Simulation summary

Within HSE06, a Si dangling bond (backed by two O and one Si) with added SH near the interface of SiO2 on Si(001) (model 2) (at a depth of 0.9 Å in amorphous SiO2 from interface 1) (remark: one site in one model; the defect moves or rebonds away from this site; the site was built around H, so may be tight; a lower structure may be missing; its depth differs with its charge; not checked against measurements) is found to have a passivation reaction energy (negative if exothermic) exchanging atoms with orthorhombic S8 and H2 molecules (Fermi level at mid-gap of Si) of -0.84 eV and a passivation reaction energy (negative if exothermic) from H2S, releasing 1/2 H2 (Fermi level at mid-gap of Si) of -0.41 eV.